DFT results

α-Sn in Fd-3m
functional: MS2
electronic density of states near the Fermi level (within about 0.2 eV): 0.045 states/eV per atom